Calculated properties

Q: What does r2SCAN meta-GGA give for Cr3O5(023) in Cmcm, orthorhombic?
A: The work function is 4.89 eV.

Q: What does r2SCAN meta-GGA give for Ba2Sr3BiCuTi5O18 in P3?
A: The formation energy is -2.99 eV/atom.

Q: What does DFT (PBEsol) give for LiInO2 in I41/amd?
A: The magnetic moment is 0.00 μB per atom.

Task: estimate the r2SCAN meta-GGA result for HfTiMn2FeSi in Cmc21, orthorhombic.
Answer: magnetic moment 0.82 μB per atom

Q: What does r²SCAN+U give for Tl2Ba5Mn5(SO4)12(10-1) in P1, triclinic (remark: may be polar)?
A: The γ_surf is 0.49 J m⁻².

Task: estimate the an optimally tuned hybrid (PBE-based) result for Li3Ag2AuGa6O12 in C2/m, monoclinic.
Answer: tuned short-range exact-exchange mixing parameter 28.6 % and spread of the WF selected for tuning 1.63 Å²

Task: estimate the r2SCAN meta-GGA result for Hf4Zr5N10 in P63/mmc, hexagonal.
Answer: modulus of rigidity (G) 124 GPa and E-modulus 317 GPa

Q: What does r²SCANh give for Sr16Ca7AlNbW7O48 in P1, triclinic?
A: The average volume per atom is 13.5 Å³ per atom.